Computed values

1. reaction Al(CH3CH(CH2)CH3)3* → Al(CH3CH(CH2)CH3)2* + CH3CH(CH2)CH3* on Al/Sc-terminated Al3Sc(111) precovered with 2.0 (MeCp) per nm², 2.03 nm² cell: r2SCAN+rVV10//rev-vdW-DF2 (remark: the same calculation in rev-vdW-DF2 missed its lab check on clean surfaces' barriers; the surface itself rearranges; it binds differently on the clean surface) energy of the transition state less that on the clean surface, both relative to the gas 0.32 eV